An Al-for-In substitution in orthorhombic Sc2InN3 [Pmmm] (1 of 4 replaced) was studied in PET-MAD-S 1.6 (machine-learned potential), where its substitution energy equals -2.52 eV. monoclinic Fe3Co2Pt4 [C2/m] was studied in BLYP, where its magnetic moment per atom equals 1.49 μ_B/atom. A neutral Y interstitial in tetragonal CaY2Cu [P4/mmm] (32-atom simulation cell) was studied in r²SCAN, where its maximum atomic displacement in the host lattice equals 2.555 Å. hexagonal Ru6Ge2Si [P-62m] was studied in r²SCAN+rVV10, where its formation energy equals -0.08 eV atom⁻¹. Within GGA-PBEsol, trigonal Y3Pd2Zn [P-3m1] is found to have a near-Fermi-level density of states (DOS, window half-width ≈ 0.4 eV) of 0.682 states/eV per atom, a GH of 32.73 GPa, an E_Hill of 87.40 GPa, an elastic stiffness constant C11 of 133.1 GPa, an elastic stiffness constant C12 of 68.40 GPa and an elastic stiffness constant C13 of 63.89 GPa. Within r²SCAN, RbMgMnCl6 [C2] is found to have a formation energy of -1.84 eV atom⁻¹. a (010)-oriented orthorhombic Ce2Ni2Sn surface [Immm] (8.6-Å-thick slab) was studied in r²SCAN, where its calculated bandgap equals 0.00 eV. a (100)-oriented monoclinic TiWO3 surface [C2/m] (10.4-Å-thick slab) was studied in GGA-PBEsol, where its surface energy γ equals 1.35 J m-2.